{"compound": "PbBr2 (lead bromide)", "space_group": "P63mc, hexagonal", "system": "freestanding sheet, 1 layer", "method": "rVV10", "remark": "doubtful", "hole effective mass (harmonic mean over directions) [m0]": 1.604}